Relaxed structures from a DFT study of Al on Zn's site at the threading edge (a-type) dislocation in ZnO (P63mc)

They can include metastable forms and reference structures, such as a clean host or a free molecule. Learned potentials proposed many of the starting structures, and made any amorphous part.

The defect in the dipole's cell (AlO340Zn339, charge -1), relaxed in r2SCAN:
680
Lattice="27.3351 0 0 1.646 28.0585 -0.0001 0 0 10.4225" pbc="T T T"
Zn 19.762 11.292 0.005
Zn 22.868 11.295 -0.001
Zn 21.307 14.117 0.012
Zn 18.256 14.24 0.013
Zn 19.8 17.011 0
Zn 22.818 16.976 0.015
Zn 16.838 17.323 0.023
Zn 13.84 17.544 0.002
Zn 10.777 17.696 0.002
Zn 7.65 17.754 -0.001
Zn 24.043 20.16 0.007
Zn 15.547 20.349 0.018
Zn 12.436 20.475 0.001
Zn 21.308 22.693 0.026
Zn 17.777 22.923 0.02
Zn 24.816 22.909 0.008
Zn 21.296 19.733 0.098
O 3.344 8.881 1.946
O 9.115 9.205 1.938
O 6.179 9.264 1.926
O 4.561 11.998 1.941
O 10.736 11.952 1.949
O 7.665 12.11 1.948
O 19.814 17.052 1.935
O 25.746 17.34 1.95
O 21.296 19.956 1.941
O 18.555 20.163 1.943
O 16.266 0.237 1.98
O 19.641 0.163 1.982
O 23.022 0.192 1.979
O 26.459 0.331 1.976
O 12.842 0.423 1.979
O 2.579 0.515 1.977
O 9.411 0.62 1.983
O 6.011 0.652 1.982
O 17.967 2.912 1.975
O 21.33 2.885 1.975
O 24.713 2.94 1.973
O 14.585 3.021 1.975
O 0.807 3.081 1.973
O 11.156 3.225 1.98
O 4.264 3.289 1.979
O 7.709 3.446 1.994
O 19.669 5.634 1.971
O 22.997 5.64 1.97
O 16.34 5.703 1.971
O 26.349 5.722 1.968
O 12.978 5.848 1.971
O 2.414 5.891 1.966
O 9.538 6.126 1.981
O 5.885 6.204 1.983
O 21.323 8.441 1.967
O 18.145 8.489 1.967
O 24.504 8.494 1.963
O 15.011 8.628 1.963
O 27.644 8.645 1.958
O 11.964 8.833 1.955
O 19.766 11.306 1.968
O 22.863 11.307 1.963
O 16.7 11.45 1.966
O 25.935 11.45 1.958
O 1.609 11.698 1.951
O 13.685 11.667 1.96
O 21.305 14.139 1.966
O 24.349 14.246 1.955
O 18.272 14.265 1.973
O 15.277 14.505 1.966
O 27.341 14.521 1.953
O 12.287 14.743 1.96
O 3.001 14.774 1.951
O 6.089 14.916 1.956
O 9.222 14.904 1.958
O 22.79 17.016 1.959
O 16.862 17.34 1.986
O 1.424 17.569 1.956
O 13.855 17.554 1.967
O 4.511 17.712 1.959
O 10.785 17.701 1.965
O 7.652 17.755 1.963
O 24.052 20.17 1.959
O 15.549 20.349 1.979
O 27.059 20.348 1.956
O 2.855 20.474 1.959
O 6.047 20.541 1.963
O 9.254 20.54 1.966
O 12.435 20.472 1.967
O 21.288 22.713 2.025
O 17.793 22.899 2.004
O 24.801 22.888 1.993
O 14.358 23.117 1.981
O 28.252 23.091 1.973
O 4.302 23.225 1.97
O 10.995 23.239 1.975
O 7.653 23.275 1.972
O 19.602 25.508 1.991
O 22.974 25.493 1.991
O 26.421 25.644 1.981
O 16.172 25.689 1.983
O 2.539 25.828 1.975
O 12.742 25.89 1.98
O 5.96 25.96 1.976
O 9.349 25.981 1.978
Zn 19.642 2.043 2.594
Zn 16.251 2.122 2.593
Zn 23.033 2.075 2.593
Zn 26.459 2.213 2.592
Zn 12.826 2.311 2.592
Zn 2.58 2.401 2.592
Zn 6.019 2.547 2.594
Zn 9.387 2.517 2.594
Zn 17.988 4.783 2.595
Zn 21.334 4.756 2.596
Zn 24.691 4.813 2.594
Zn 14.628 4.895 2.593
Zn 0.749 4.954 2.59
Zn 11.208 5.099 2.594
Zn 4.204 5.163 2.595
Zn 7.704 5.35 2.598
Zn 19.72 7.495 2.603
Zn 22.93 7.501 2.601
Zn 16.534 7.558 2.601
Zn 26.122 7.575 2.597
Zn 1.914 7.705 2.592
Zn 13.412 7.675 2.596
Zn 4.918 7.901 2.589
Zn 10.387 7.851 2.594
Zn 18.185 10.338 2.608
Zn 21.317 10.291 2.608
Zn 24.449 10.345 2.602
Zn 15.112 10.479 2.602
Zn 27.53 10.496 2.595
Zn 3.201 10.727 2.584
Zn 12.099 10.682 2.591
Zn 9.154 11.036 2.604
Zn 6.141 11.086 2.598
Zn 19.749 13.145 2.611
Zn 22.868 13.148 2.605
Zn 16.684 13.295 2.607
Zn 25.945 13.298 2.594
Zn 13.687 13.521 2.596
Zn 1.601 13.552 2.588
Zn 4.59 13.835 2.597
Zn 10.699 13.793 2.602
Zn 7.651 13.944 2.606
Zn 21.293 15.963 2.62
Zn 18.238 16.099 2.619
Zn 24.39 16.084 2.593
Zn 15.265 16.358 2.605
Zn 27.343 16.377 2.59
Zn 3.017 16.623 2.596
Zn 12.265 16.593 2.604
Zn 6.094 16.764 2.603
Zn 9.2 16.752 2.606
Zn 22.759 18.848 2.578
Zn 19.852 18.865 2.616
Zn 16.982 19.199 2.616
Zn 25.63 19.193 2.594
Zn 1.33 19.428 2.591
Zn 13.946 19.411 2.605
Zn 4.468 19.571 2.595
Zn 7.649 19.615 2.599
Zn 10.823 19.56 2.6
Zn 19.497 21.859 2.563
Zn 23.093 21.854 2.557
Zn 16.02 22.18 2.582
Zn 26.574 22.17 2.57
Zn 2.639 22.332 2.582
Zn 12.647 22.331 2.589
Zn 5.988 22.408 2.589
Zn 9.315 22.407 2.592
Zn 21.286 24.611 2.602
Zn 17.845 24.784 2.596
Zn 24.734 24.764 2.592
Zn 14.408 24.996 2.592
Zn 28.191 24.965 2.589
Zn 4.279 25.101 2.59
Zn 7.658 25.15 2.593
Zn 11.023 25.115 2.594
Zn 19.583 27.402 2.595
Zn 22.983 27.385 2.595
Zn 26.419 27.53 2.592
Zn 16.157 27.581 2.592
Zn 2.54 27.711 2.591
Zn 5.971 27.845 2.592
Zn 12.728 27.779 2.592
Zn 9.349 27.865 2.595
Zn 7.627 8.353 2.764
O 4.898 7.901 4.543
O 6.159 11.043 4.545
O 22.789 18.816 4.528
O 16.252 2.138 4.583
O 19.642 2.058 4.584
O 23.033 2.094 4.582
O 26.458 2.239 4.579
O 12.826 2.33 4.584
O 2.58 2.423 4.582
O 9.391 2.52 4.589
O 6.015 2.55 4.588
O 17.991 4.798 4.577
O 21.334 4.773 4.577
O 24.688 4.833 4.575
O 14.631 4.911 4.577
O 0.746 4.974 4.574
O 11.208 5.116 4.583
O 4.208 5.182 4.582
O 7.711 5.314 4.6
O 19.72 7.504 4.571
O 22.927 7.511 4.569
O 16.537 7.563 4.568
O 26.116 7.583 4.563
O 1.906 7.709 4.554
O 13.416 7.678 4.561
O 10.393 7.852 4.552
O 7.612 8.05 4.603
O 18.182 10.339 4.572
O 21.315 10.294 4.572
O 24.449 10.345 4.566
O 15.108 10.474 4.568
O 27.534 10.49 4.56
O 3.206 10.729 4.551
O 12.091 10.68 4.559
O 9.132 10.984 4.554
O 19.744 13.143 4.573
O 22.868 13.145 4.567
O 16.677 13.289 4.573
O 25.954 13.287 4.559
O 1.613 13.543 4.557
O 13.677 13.512 4.567
O 4.606 13.816 4.556
O 10.684 13.77 4.563
O 7.651 13.92 4.56
O 21.285 15.959 4.582
O 18.238 16.092 4.586
O 24.397 16.067 4.552
O 15.268 16.349 4.575
O 27.348 16.365 4.56
O 3.025 16.609 4.563
O 12.259 16.578 4.571
O 9.197 16.737 4.569
O 6.098 16.75 4.566
O 19.85 18.842 4.558
O 16.999 19.194 4.594
O 25.631 19.183 4.565
O 1.332 19.414 4.566
O 13.954 19.396 4.581
O 10.825 19.548 4.574
O 4.47 19.562 4.569
O 7.651 19.607 4.572
O 19.457 21.861 4.626
O 23.11 21.856 4.607
O 16.006 22.177 4.591
O 26.586 22.172 4.58
O 2.643 22.335 4.576
O 12.643 22.33 4.582
O 5.989 22.411 4.576
O 9.315 22.409 4.579
O 21.285 24.585 4.618
O 17.84 24.791 4.6
O 24.736 24.775 4.593
O 14.406 25.008 4.586
O 28.192 24.984 4.581
O 4.279 25.116 4.579
O 11.022 25.126 4.583
O 7.658 25.161 4.581
O 19.584 27.407 4.593
O 22.983 27.393 4.592
O 16.156 27.598 4.587
O 26.419 27.552 4.584
O 2.539 27.736 4.581
O 12.728 27.792 4.585
O 5.969 27.86 4.583
O 9.348 27.877 4.585
Zn 5.94 6.251 5.142
Zn 19.641 0.177 5.203
Zn 23.022 0.211 5.2
Zn 16.265 0.254 5.199
Zn 12.839 0.445 5.197
Zn 26.46 0.358 5.196
Zn 2.581 0.541 5.196
Zn 9.41 0.632 5.197
Zn 6.01 0.665 5.197
Zn 17.966 2.924 5.198
Zn 21.33 2.898 5.199
Zn 14.583 3.036 5.194
Zn 24.714 2.957 5.194
Zn 0.81 3.103 5.191
Zn 11.152 3.242 5.191
Zn 4.27 3.313 5.189
Zn 7.708 3.429 5.193
Zn 19.668 5.636 5.196
Zn 22.999 5.643 5.194
Zn 16.335 5.703 5.19
Zn 26.356 5.725 5.184
Zn 12.963 5.849 5.174
Zn 2.436 5.896 5.165
Zn 9.502 6.144 5.153
Zn 21.323 8.431 5.205
Zn 18.143 8.476 5.204
Zn 24.505 8.484 5.201
Zn 15.01 8.612 5.2
Zn 27.642 8.63 5.195
Zn 11.969 8.821 5.195
Zn 3.331 8.874 5.189
Zn 6.181 9.225 5.196
Zn 9.09 9.155 5.207
Zn 19.763 11.289 5.215
Zn 22.869 11.291 5.212
Zn 16.69 11.431 5.21
Zn 25.945 11.434 5.202
Zn 1.614 11.686 5.194
Zn 13.676 11.652 5.201
Zn 10.72 11.926 5.2
Zn 4.571 11.977 5.194
Zn 7.663 12.091 5.206
Zn 21.309 14.11 5.218
Zn 18.258 14.236 5.214
Zn 24.369 14.225 5.206
Zn 15.258 14.49 5.207
Zn 27.357 14.508 5.195
Zn 12.269 14.726 5.206
Zn 3.015 14.76 5.199
Zn 6.093 14.906 5.206
Zn 9.215 14.893 5.209
Zn 19.803 17.025 5.232
Zn 22.824 16.991 5.197
Zn 16.839 17.335 5.206
Zn 25.763 17.332 5.199
Zn 13.84 17.542 5.215
Zn 1.435 17.562 5.202
Zn 4.516 17.709 5.207
Zn 10.777 17.696 5.212
Zn 7.65 17.754 5.21
Zn 18.562 20.17 5.225
Zn 24.068 20.165 5.195
Zn 15.538 20.36 5.209
Zn 27.071 20.356 5.202
Zn 2.857 20.481 5.205
Zn 6.046 20.549 5.207
Zn 9.253 20.548 5.21
Zn 12.431 20.477 5.211
Zn 21.297 22.694 5.217
Zn 17.775 22.923 5.2
Zn 24.811 22.907 5.204
Zn 14.351 23.14 5.206
Zn 28.252 23.114 5.199
Zn 4.3 23.244 5.2
Zn 7.652 23.292 5.203
Zn 10.994 23.257 5.204
Zn 19.604 25.518 5.209
Zn 22.976 25.503 5.208
Zn 16.166 25.715 5.202
Zn 26.423 25.669 5.2
Zn 2.54 25.856 5.199
Zn 12.739 25.912 5.201
Zn 5.959 25.981 5.199
Zn 9.348 25.999 5.201
Zn 21.348 19.762 5.319
O 9.115 9.205 7.15
O 6.179 9.265 7.138
O 22.797 16.996 7.147
O 16.269 0.228 7.192
O 19.639 0.154 7.193
O 23.019 0.187 7.192
O 26.46 0.332 7.187
O 12.845 0.418 7.191
O 2.58 0.516 7.188
O 9.411 0.62 7.194
O 6.012 0.653 7.193
O 17.967 2.909 7.187
O 21.328 2.882 7.186
O 24.711 2.939 7.185
O 14.587 3.018 7.187
O 0.806 3.082 7.184
O 11.158 3.224 7.191
O 4.265 3.29 7.191
O 7.71 3.446 7.205
O 19.669 5.634 7.183
O 22.996 5.64 7.182
O 16.341 5.703 7.182
O 26.347 5.722 7.179
O 12.98 5.848 7.182
O 2.414 5.891 7.178
O 9.539 6.125 7.193
O 5.885 6.205 7.194
O 21.322 8.442 7.179
O 18.145 8.49 7.179
O 24.502 8.497 7.175
O 15.013 8.63 7.175
O 27.643 8.644 7.169
O 11.965 8.833 7.166
O 3.344 8.881 7.157
O 19.766 11.312 7.18
O 22.858 11.315 7.176
O 25.934 11.448 7.169
O 16.704 11.457 7.178
O 1.607 11.699 7.163
O 13.686 11.666 7.171
O 4.56 11.998 7.152
O 10.737 11.953 7.16
O 7.665 12.11 7.16
O 21.29 14.161 7.174
O 24.347 14.239 7.165
O 18.286 14.285 7.178
O 15.279 14.502 7.177
O 27.337 14.523 7.165
O 12.29 14.744 7.172
O 2.999 14.774 7.163
O 6.089 14.916 7.167
O 9.223 14.904 7.17
O 19.797 17.208 7.228
O 16.851 17.326 7.176
O 25.739 17.346 7.167
O 1.421 17.571 7.167
O 13.855 17.557 7.181
O 4.51 17.712 7.171
O 10.785 17.702 7.176
O 7.651 17.755 7.174
O 21.253 19.738 7.21
O 18.623 20.017 7.236
O 24.029 20.178 7.157
O 15.557 20.352 7.178
O 27.059 20.354 7.166
O 2.854 20.474 7.171
O 6.047 20.541 7.175
O 9.254 20.541 7.177
O 12.434 20.474 7.178
O 21.297 22.652 7.228
O 17.794 22.858 7.2
O 24.817 22.895 7.194
O 14.355 23.116 7.191
O 28.258 23.095 7.182
O 4.304 23.226 7.181
O 10.994 23.24 7.185
O 7.653 23.275 7.183
O 19.605 25.481 7.207
O 22.973 25.478 7.204
O 26.425 25.646 7.191
O 16.175 25.677 7.196
O 2.541 25.83 7.186
O 12.741 25.889 7.191
O 5.96 25.961 7.187
O 9.349 25.982 7.189
Zn 19.641 2.037 7.805
Zn 16.252 2.115 7.804
Zn 23.032 2.071 7.805
Zn 26.459 2.214 7.803
Zn 12.828 2.308 7.803
Zn 2.58 2.402 7.803
Zn 6.019 2.547 7.805
Zn 9.388 2.517 7.805
Zn 17.989 4.78 7.807
Zn 21.333 4.754 7.807
Zn 24.69 4.812 7.805
Zn 14.629 4.892 7.804
Zn 0.749 4.954 7.801
Zn 11.209 5.098 7.805
Zn 4.204 5.163 7.806
Zn 7.704 5.35 7.809
Zn 19.72 7.495 7.814
Zn 22.929 7.501 7.813
Zn 16.535 7.557 7.813
Zn 26.121 7.576 7.808
Zn 1.914 7.705 7.803
Zn 13.414 7.675 7.808
Zn 4.918 7.902 7.8
Zn 10.388 7.851 7.805
Zn 18.186 10.339 7.82
Zn 21.315 10.292 7.819
Zn 24.444 10.349 7.813
Zn 15.116 10.482 7.813
Zn 27.529 10.495 7.807
Zn 3.2 10.728 7.796
Zn 12.1 10.682 7.802
Zn 9.154 11.036 7.815
Zn 6.141 11.087 7.81
Zn 19.748 13.148 7.827
Zn 22.856 13.158 7.815
Zn 16.695 13.303 7.816
Zn 25.944 13.294 7.806
Zn 13.688 13.518 7.808
Zn 1.598 13.553 7.799
Zn 4.589 13.836 7.808
Zn 10.7 13.793 7.813
Zn 7.651 13.944 7.817
Zn 21.293 15.98 7.817
Zn 18.22 16.105 7.825
Zn 24.394 16.071 7.805
Zn 15.257 16.351 7.818
Zn 27.34 16.38 7.801
Zn 3.014 16.624 7.807
Zn 12.263 16.594 7.815
Zn 6.093 16.764 7.814
Zn 9.199 16.752 7.817
Zn 22.845 18.802 7.82
Al 19.862 18.893 7.805
Zn 16.924 19.166 7.836
Zn 25.632 19.206 7.8
Zn 1.329 19.429 7.804
Zn 13.943 19.416 7.813
Zn 4.467 19.571 7.807
Zn 7.649 19.615 7.81
Zn 10.823 19.56 7.812
Zn 19.474 21.918 7.797
Zn 23.145 21.886 7.789
Zn 16.004 22.18 7.805
Zn 26.587 22.178 7.786
Zn 2.642 22.333 7.794
Zn 12.642 22.334 7.802
Zn 5.989 22.408 7.801
Zn 9.314 22.408 7.804
Zn 21.292 24.579 7.807
Zn 17.841 24.764 7.802
Zn 24.742 24.77 7.805
Zn 14.406 24.996 7.805
Zn 28.195 24.968 7.801
Zn 4.28 25.101 7.801
Zn 11.022 25.116 7.806
Zn 7.658 25.15 7.805
Zn 19.584 27.385 7.805
Zn 22.98 27.375 7.806
Zn 26.42 27.531 7.804
Zn 16.159 27.573 7.803
Zn 2.54 27.713 7.802
Zn 5.971 27.845 7.803
Zn 12.728 27.778 7.804
Zn 9.349 27.865 7.807
Zn 7.627 8.353 7.975
O 19.844 18.828 9.58
O 16.252 2.136 9.794
O 19.642 2.057 9.794
O 23.032 2.093 9.793
O 26.458 2.239 9.791
O 12.827 2.328 9.795
O 2.58 2.423 9.793
O 9.392 2.519 9.801
O 6.015 2.55 9.8
O 17.991 4.798 9.788
O 21.333 4.772 9.788
O 24.687 4.833 9.786
O 14.632 4.91 9.788
O 0.746 4.974 9.785
O 11.209 5.115 9.794
O 4.208 5.182 9.794
O 7.711 5.314 9.811
O 19.72 7.505 9.782
O 22.927 7.512 9.78
O 16.537 7.564 9.779
O 26.116 7.584 9.774
O 1.906 7.709 9.765
O 13.417 7.678 9.772
O 4.898 7.901 9.754
O 10.393 7.852 9.763
O 7.612 8.05 9.814
O 18.183 10.34 9.783
O 21.314 10.296 9.783
O 24.448 10.347 9.777
O 15.108 10.475 9.778
O 27.533 10.49 9.771
O 3.205 10.729 9.762
O 12.091 10.68 9.77
O 6.159 11.043 9.757
O 9.132 10.984 9.765
O 19.743 13.148 9.787
O 22.864 13.149 9.776
O 16.68 13.29 9.78
O 25.953 13.288 9.77
O 1.611 13.544 9.768
O 13.677 13.511 9.778
O 4.605 13.816 9.767
O 10.684 13.771 9.774
O 7.65 13.921 9.771
O 21.292 15.958 9.764
O 18.226 16.09 9.778
O 24.39 16.069 9.764
O 15.268 16.349 9.787
O 27.344 16.367 9.77
O 3.023 16.61 9.774
O 12.259 16.578 9.782
O 9.197 16.738 9.78
O 6.097 16.751 9.777
O 22.769 18.802 9.758
O 16.999 19.174 9.8
O 25.61 19.189 9.768
O 1.323 19.415 9.778
O 13.961 19.398 9.787
O 10.828 19.548 9.785
O 4.467 19.562 9.78
O 7.651 19.608 9.783
O 19.465 21.863 9.816
O 23.126 21.869 9.819
O 16.013 22.167 9.807
O 26.588 22.173 9.793
O 2.643 22.335 9.787
O 12.646 22.329 9.794
O 5.989 22.41 9.788
O 9.316 22.408 9.79
O 21.287 24.578 9.818
O 17.841 24.78 9.802
O 24.738 24.775 9.804
O 14.409 25.003 9.798
O 28.193 24.984 9.793
O 4.279 25.115 9.791
O 11.023 25.124 9.794
O 7.658 25.161 9.792
O 19.584 27.403 9.802
O 22.982 27.391 9.802
O 16.157 27.594 9.797
O 26.419 27.552 9.796
O 2.539 27.736 9.793
O 12.729 27.79 9.796
O 5.969 27.859 9.794
O 9.349 27.876 9.796
Zn 19.64 0.175 10.414
Zn 23.021 0.21 10.41
Zn 16.266 0.252 10.41
Zn 12.841 0.443 10.408
Zn 26.46 0.358 10.408
Zn 2.581 0.541 10.408
Zn 9.411 0.631 10.409
Zn 6.01 0.664 10.409
Zn 17.965 2.923 10.409
Zn 21.329 2.897 10.409
Zn 14.584 3.035 10.404
Zn 24.713 2.957 10.405
Zn 0.81 3.103 10.402
Zn 11.153 3.241 10.401
Zn 4.271 3.313 10.4
Zn 7.708 3.429 10.404
Zn 19.668 5.636 10.407
Zn 22.998 5.643 10.405
Zn 16.335 5.703 10.401
Zn 26.356 5.726 10.395
Zn 12.963 5.849 10.385
Zn 2.436 5.896 10.376
Zn 9.502 6.144 10.364
Zn 5.94 6.252 10.353
Zn 21.323 8.433 10.416
Zn 18.143 8.478 10.416
Zn 24.505 8.485 10.411
Zn 15.011 8.613 10.411
Zn 27.642 8.631 10.406
Zn 11.969 8.82 10.406
Zn 3.33 8.874 10.4
Zn 6.181 9.226 10.408
Zn 9.09 9.155 10.418
Zn 16.691 11.434 10.421
Zn 25.944 11.435 10.414
Zn 1.613 11.687 10.405
Zn 13.676 11.651 10.413
Zn 10.72 11.926 10.411
Zn 4.571 11.978 10.405
Zn 7.663 12.091 10.417
Zn 24.368 14.225 10.419
Zn 15.258 14.488 10.419
Zn 27.356 14.51 10.406
Zn 12.27 14.726 10.418
Zn 3.014 14.761 10.41
Zn 6.092 14.907 10.417
Zn 9.215 14.893 10.42
Zn 25.758 17.338 10.405
Zn 1.432 17.562 10.414
Zn 4.514 17.709 10.418
Zn 18.557 20.172 10.42
Zn 27.057 20.352 10.416
Zn 2.851 20.479 10.416
Zn 6.045 20.548 10.418
Zn 9.254 20.547 10.421
Zn 14.355 23.135 10.421
Zn 28.253 23.113 10.414
Zn 4.3 23.243 10.412
Zn 7.652 23.291 10.414
Zn 10.996 23.255 10.416
Zn 19.606 25.512 10.418
Zn 22.974 25.501 10.418
Zn 16.17 25.711 10.414
Zn 26.423 25.67 10.414
Zn 2.54 25.855 10.411
Zn 12.741 25.909 10.413
Zn 5.959 25.98 10.411
Zn 9.349 25.999 10.412
